At the RPBE//rev-vdW-DF2 level, CH₃CH₂I* → C₂H₅* + I* on Ru(0001) precovered with 2.9 CH₂CHCH₂/nm² (periodic surface cell of 1.02 square nanometres) (remark: the program warned about an electronic state; the reactant is unbound in this method, so this means little) shows an Ea from the adsorbed reactant of 0.32 eV.

At the rev-vdW-DF2 level, the reaction Ir(C2H4)2(acac)* → Ir(CH3C(O)CC(CH3)O)(C2H4)2* + H* on Ir(211) precovered with 1.6 acac per nm² (1.82 nm² cell, acac: acetylacetonate) (remark: this method missed its lab check on clean surfaces' barriers; the layer has a lower arrangement that the search missed; the layer rearranges into a higher form than its reference, and a lower one may exist; the search may have missed a lower arrangement of the layer) shows an Ea from the adsorbed reactant of 0.90 eV, an ETS relative to the gas-phase reactant of -1.42 eV and a ΔETS relative to the clean surface (gas-phase reference for both) of 0.95 eV.

At the rev-vdW-DF2 level, the reaction SiH3N(CH3)2* → SiH2N(CH3)2* + H* on Si-terminated CoSi2(111) precovered with 3.4 (EtCp) per nm² (1.49 nm² cell) (remark: this method missed its lab check on clean surfaces' barriers; the layer has a lower arrangement that the search missed; the barrier may be too high, as the path starts above the reactants' lowest state) shows an Ea from the adsorbed reactant of 1.77 eV and an ETS relative to the gas-phase reactant of 1.37 eV.

At the r2SCAN+rVV10//rev-vdW-DF2 level, the reaction CH2OH* → CHOH* + H* on Al-terminated Ni2Al3(10-11) (remark: the same calculation in rev-vdW-DF2 missed its lab check) shows an Ea from the adsorbed reactant of 1.83 eV.